DFT results

- Si(100)-(2×1) surface with two H per dimer (one on each atom) versus an amorphous SiO₂ surface with 4.1 OH sites per nm², initial uptake of MoOF4 with no inhibitor, precursor at 10 Pa: transition-state theory on r2SCAN+rVV10 (no better than guessing on published processes) (remark: this method missed its lab check on sticking probabilities; first steps on ideal surfaces, not a film's selectivity; one patch of a glass that a learned potential made; the limits are for a further step that takes 1 s or no time; the slab has a lower form; this approach missed its lab check on selectivity; uptake on H-terminated Si is rough) log10(uptake rate on H-terminated Si / uptake rate on SiO₂) at 250 °C (lower bound) -12.0, log10(uptake rate on H-terminated Si / uptake rate on SiO₂) at 400 °C (lower bound) -9.5, log10(uptake rate on H-terminated Si / uptake rate on SiO₂) at 550 °C (lower bound) -9.0, upper bound on log10 of the ratio of the uptake rate on H-terminated Si to that on SiO₂ at 250 °C -8.4, upper bound on log10 of the ratio of the uptake rate on H-terminated Si to that on SiO₂ at 400 °C -6.8, upper bound on log10 of the ratio of the uptake rate on H-terminated Si to that on SiO₂ at 550 °C -5.4